Calculated properties

According to ωB97X-D3(BJ), gaseous SnF4(NHMe2) (name: (dimethylamine)tetrafluorotin) has a largest F-Sn-N angle of 179 degrees.